Calculated properties

Ba replacing Al at the 180° (101̄0) DW in wurtzite-phase AlN, inversion domain boundary of zigzag IDB* type, charge state -1, wall area per defect 93 Å², wall advancing as a flat plane
functional: LDA on r²SCAN+rVV10 geometries
remark: not checked against measurements
energy barrier for moving the defect-free domain wall over the same wall area: 2.976 eV

magnesium–oxygen vacancy pair (Mg on the Ti site) located at the 180° (100) domain boundary in tetragonal BaTiO₃, ab plane clamped to a SrTiO₃ substrate, net defect charge 0, positions (0.5, 0.5, 0.5) and (0.5, 0.5, 0) in the non-polar parent unit cell, 65 Å² of wall per defect pair, wall kept flat as it moves
functional: r²SCAN+rVV10
remark: not checked against measurements
energy barrier for moving the defect-free domain wall over the same wall area: 0.296 eV

180° domain wall on (010) in ferroelectric orthorhombic Pca2_1 HfO₂ with La substituted for Hf at the wall, Pbca-type wall (tetragonal X_2⁻ mode changes sign, polar layers in register), net charge -1, defect at fractional position (0, 0, 0) of the nonpolar parent, wall area 106 Å² per defect, wall migration by the shift-across path (O crosses the cation plane)
functional: LDA on r²SCAN+rVV10 geometries
remark: not checked against measurements
energy barrier for moving the defect-free domain wall over the same wall area: 1.542 eV

Y substituting for Hf paired with an O vacancy at the 180° domain wall on (100) in polar orthorhombic (Pca2₁) HfO₂, no sign change of the tetragonal X_2⁻ mode, polar layers in register, net charge +1, defect at fractional positions (0.5, 0, 0.5) and (0.25, -0.25, 0.25) of the nonpolar parent, O site with CN = 3, wall area 51 Å² per defect, wall migration by the shift-inside path (O stays in its cation tetrahedron)
functional: LDA on r²SCAN+rVV10 geometries
remark: not checked against measurements; depends on the cell's width
energy barrier for moving the defect-free domain wall over the same wall area: 0.316 eV

180° domain wall on (010) in ferroelectric orthorhombic Pca2_1 Hf₀.₅Zr₀.₅O₂ with Gd substituted for Hf at the wall, wall preserving the tetragonal pattern and polar-layer registry, alternating cation layers stacked along c, defect of charge -1 at (0, 0, 0) in the nonpolar parent cell, one per 53 Å² of wall, oxygen shifting only within its metal tetrahedron as the wall advances
functional: LDA on r²SCAN+rVV10 geometries
remark: not checked against measurements
energy barrier for moving the defect-free domain wall over the same wall area: 0.080 eV

substitutional N on the O site at the 180° (112̄0) domain wall of LiNbO₃ (R3c), Y-type wall, q = -1, defect at (0.25, 0.625, 0.875) in the rhombohedral cell of the paraelectric parent, 82 Å² of wall per defect
functional: LDA on r²SCAN+rVV10 geometries
remark: not checked against measurements
energy barrier for moving the defect-free domain wall over the same wall area: 0.141 eV

Y substituting for Hf paired with an O vacancy at the 180° domain wall on (010) in polar orthorhombic (Pca2₁) Hf₀.₅Zr₀.₅O₂, tetragonal pattern maintained, in-register polar layers, cation planes alternating along the c axis, defect charge +1, sites (0, 0, 0) and (0.25, -0.25, 0.25) in nonpolar parent coordinates, O site with CN = 3, DW area per defect 53 Å², DW motion keeping each O in its cation tetrahedron
functional: LDA on r²SCAN+rVV10 geometries
remark: not checked against measurements
energy barrier for moving the defect-free domain wall over the same wall area: 0.080 eV

180° domain wall on (010) in ferroelectric orthorhombic Pca2_1 HfO₂ with Gd substituted for Hf at the wall, with the tetragonal pattern reversed and the polar layers in register, which is locally Pbca, charge -1, defect at (0, 0, 0) of the non-polar parent's cell, one defect per 53 Å² of wall, wall moving with oxygen staying in its cation tetrahedron
functional: HSE06 on r²SCAN+rVV10 geometries
remark: not checked against measurements
energy barrier for moving the defect-free domain wall over the same wall area: 1.934 eV

La substituting for Zr paired with an O vacancy at the 180° domain wall on (010) in polar orthorhombic (Pca2₁) ZrO₂, no sign change of the tetragonal X_2⁻ mode, polar layers in register, net charge +1, defect at fractional positions (0, 0, 0) and (-0.25, -0.25, 0.25) of the nonpolar parent, O site with CN = 3, wall area 54 Å² per defect, wall migration by the shift-inside path (O stays in its cation tetrahedron)
functional: r²SCAN+rVV10
remark: not checked against measurements
energy barrier for moving the defect-free domain wall over the same wall area: 0.096 eV

Ta-for-Ti substitution at the (100) 180° domain wall of tetragonal PbTiO₃, under SrTiO₃ epitaxial constraint on a and b, charge state +1, defect at (0.5, 0.5, 0.5) in paraelectric-cell coordinates, wall area per defect 65 Å², wall advancing as a flat plane
functional: PBEsol on r²SCAN+rVV10 geometries
remark: not checked against measurements
energy barrier for moving the defect-free domain wall over the same wall area: 0.317 eV

Sc substituting for Al paired with O substituting for N at the 180° domain wall on (213̄0) in wurtzite AlN, IDB* wall with one kink per 2.5 unit cells, moving by kink propagation, q = +1, defect sites (0.333, 0.667, 0) and (0.333, 0.667, -0.5) in the non-polar parent cell, wall area per defect 82 Å²
functional: HSE06 on r²SCAN+rVV10 geometries
remark: not checked against measurements
energy barrier for moving the defect-free domain wall over the same wall area: 1.011 eV

N in place of O at the 180° domain wall on (100) in tetragonal PbTiO3, with a and b clamped to SrTiO3, charge -1, defect at (0.5, 0, 0.5) of the non-polar parent's cell, one defect per 65 Å² of wall, wall moving held flat
functional: PBEsol on r²SCAN+rVV10 geometries
remark: not checked against measurements
energy barrier for moving the defect-free domain wall over the same wall area: 0.317 eV

O vacancy at the 180° domain wall on (010) in polar orthorhombic (Pca2₁) HfO₂, sign-flipped tetragonal distortion, zero polar-layer shift, Pbca-like at the wall, q = +2, defect at x = 0.25, y = 0.75, z = 0.25 of the nonpolar parent cell, 3-fold O site, areal density 1/(53 Å²) on the wall, wall migration with oxygen passing through the plane of cations
functional: r²SCAN+rVV10
remark: not checked against measurements
energy barrier for moving the defect-free domain wall over the same wall area: 0.826 eV

O replacing N at the 180° (101̄0) DW in wurtzite-phase AlN, IDB* in the zigzag orientation, +4% equibiaxial strain transverse to the polarization, +1 charge state, 94 Å² of boundary per defect, propagation restricted to a planar wall
functional: LDA on r²SCAN+rVV10 geometries
remark: not checked against measurements
energy barrier for moving the defect-free domain wall over the same wall area: 1.817 eV

180° domain wall on (010) in ferroelectric orthorhombic Pca2_1 HfO₂ with H substituted for O at the wall, tetragonal motif maintained across the boundary, polar layers not offset, defect with charge +1 at (0.25, 0.75, 0.25) in the paraelectric parent cell, O site in 3-fold coordination, 53 Å² of boundary per defect, boundary motion via O ions shifting inside their own cation tetrahedra
functional: HSE06 on r²SCAN+rVV10 geometries
remark: not checked against measurements
energy barrier for moving the defect-free domain wall over the same wall area: 0.254 eV

N in place of O at the 180° domain wall on (110) in polar orthorhombic (Pca21) HfO2, with the tetragonal pattern reversed and the polar layers in register, charge -1, defect at (0.25, 0.75, 0.25) of the non-polar parent's cell, 3-fold O site, one defect per 73 Å² of wall, wall moving with oxygen crossing the cation plane
functional: r²SCAN on r²SCAN+rVV10 geometries
remark: not checked against measurements; depends on the cell's width
energy barrier for moving the defect-free domain wall over the same wall area: 0.283 eV